DFT results

HSE06 hybrid DFT predicts that a (100) film of Sc5SbSe5 (about 12 Å thick (on the ordered crystal's own axes), with Bi for the outermost Sc) has an electron affinity of 3.6 eV.

GGA-PBEsol predicts that the (001) surface of LiBaGaP2 (C2/m) (8.3 Å film) has an electron affinity of 2.5 eV.

GGA-PBEsol gives a (10-11)-oriented BaBiBrCa surface (R-3m) (slab thickness = 13.5 Å) an electron affinity of 2.0 eV.

HSE12 gives a (001)-oriented As₂Zn surface (P2₁/c) (slab thickness = 7.8 Å) an electron affinity of 3.5 eV.

DFT-LDA gives a (110) film of I₃InMn (≈8-Å-thick layer, indices in the ordered crystal's lattice basis) (remark: not the ground state) an electron affinity of 4.4 eV.

r2SCAN meta-GGA gives a (100)-oriented ordered InAs₀.₂Sb₀.₈ surface (I-4) (slab thickness = 20.3 Å) an electron affinity of 3.7 eV.

GGA-PBEsol predicts that P substituting for O in a sheet of MoTlOCl4 (1 in 4) has an electron affinity of 5.7 eV.

r2SCAN meta-GGA predicts that a (110)-oriented ordered Rb₀.₅K₀.₅Cl surface (Fm-3m) (slab thickness = 8.1 Å) has an electron affinity of 0.8 eV.

optB88-vdW gives a sheet of PtSSe (Cm) (2-layer) (remark: doubtful) an electron affinity of 4.4 eV.

r2SCAN meta-GGA predicts that a (010)-oriented ordered Sc₀.₅In₀.₅N surface (Pmc2₁) (slab thickness = 6.1 Å) has an electron affinity of 3.8 eV.

r2SCAN meta-GGA gives a (001)-oriented FeSSe surface (P2₁3) (slab thickness = 13.8 Å) an electron affinity of 4.3 eV.

r2SCAN meta-GGA gives the (001) surface of MgZnSi2O6 (C2/c) (9.9 Å film) an electron affinity of 3.7 eV.

r2SCAN meta-GGA predicts that the (001) surface of BaAg2HfSe4 (I222) (4.2 Å film) has an electron affinity of 3.2 eV.

GGA-PBEsol predicts that a (001) film of F₈Ni₂Pt (around 8 Å in thickness, indices relative to the ordered structure's axes, outermost F exchanged for Br) has an electron affinity of 5.3 eV.

optB88-vdW predicts that the (001) surface of SrGeN2 (P21/c) (10.5 Å film) has an electron affinity of 2.0 eV.

vdW-DF3-opt1 gives the (010) surface of RbK2I3 (Immm) (10.7 Å film) an electron affinity of 1.9 eV.